r2SCAN+U run on V(OH)F in P212121 finished: avg. Bader charge (V) = 1.57 e, avg. Bader charge (O) = -1.34 e, avg. Bader charge (H) = 0.60 e, avg. Bader charge (F) = -0.83 e